Calculations on r-TiO2 (rutile phase) ((001) film at 0% biaxial strain, space group P42/mnm, the ideal rutile cell's axes a ≤ b, single domain at 0 K and fixed strain) with DFT (LDA) (remark: the same calculation in r2SCAN+rVV10 missed its lab check; functionals disagree over twofold along one direction; undoped rutile TiO2 comes out much too soft) yield a mean static permittivity of 243, a static permittivity normal to the film of 336, a static permittivity along a of 196, a static permittivity along b of 196 and a static permittivity along c of 336.